First-principles data

According to r2SCAN meta-GGA, a dilute Pt impurity in rhombohedral ordered Ta₀.₅Nb₀.₅C in No. 166 has a heat of solution of Pt of 3.24 eV, a heat of solution of Pt at saturation of 3.89 eV and a change of volume by one atom of Pt of 15.0 Å³.
At the r2SCAN meta-GGA level, a dilute Pt impurity in trigonal zirconium titanium carbide Zr₂TiC₃ in No. 164 shows a heat of solution of Pt of 0.85 eV, a heat of solution of Pt at saturation of 2.19 eV and a change of volume by one atom of Pt of 15.2 Å³.
According to r2SCAN meta-GGA, a dilute Pt impurity in hexagonal yttrium hafnium nitride YHf₃N₄ in No. 194 has a heat of solution of Pt of 1.89 eV, a heat of solution of Pt at saturation of 2.88 eV and a change of volume by one atom of Pt of 1.6 Å³.
According to r2SCAN meta-GGA, a dilute Pt impurity in Mn5Si3-type Nb₅Si₃ has a heat of solution of Pt of -0.80 eV, a heat of solution of Pt at saturation of 0.36 eV and a change of volume by one atom of Pt of 3.6 Å³.